DFT results

| Crystal | System | Theory | Remark | Result |
|---|---|---|---|---|
| a-InGaZnO4 | O atom (neighbours Ga at 1.88 Å (which has 4 O), Zn at 2.04 Å (4 O), Zn at 2.04 Å (5 O), In at 2.14 Å (5 O)), pristine, quenched model 6, 1 eV broadening, energies calibrated against the measured ZnO peak | r2SCAN with a full core hole | such values missed their lab check; a learned potential made the glass | photon energy at which the O K-edge absorption cross section first reaches 0.25 Mb 532.59 eV; intensity-weighted mean energy of the O K-edge absorption (528–548 eV) 538.52 eV; O K-edge NEXAFS peak position (1st of 3) 535.1 eV; hν at the 2nd of 3 O K-edge absorption maxima 538.4 eV; E_peak (O K-edge absorption, peak 3 of 3) 544.9 eV |
| amorphous 10:1:1 indium-gallium-zinc oxide | O atom (neighbours Ga at 1.92 Å (which has 5 O), In at 2.05 Å (5 O), In at 2.13 Å (5 O)), pristine, quenched model 2, 1 eV broadening, energies calibrated against the measured ZnO peak | r2SCAN with a full core hole | such values missed their lab check; a learned potential made the glass | photon energy at which the O K-edge absorption cross section first reaches 0.25 Mb 531.54 eV; intensity-weighted mean energy of the O K-edge absorption (528–548 eV) 538.61 eV; O K-edge NEXAFS peak position (1st of 4) 534.1 eV; hν at the 2nd of 4 O K-edge absorption maxima 537.0 eV; E_peak (O K-edge absorption, peak 3 of 4) 540.5 eV; energy of the 4th of 4 peaks in the oxygen K-edge X-ray absorption spectrum 546.0 eV |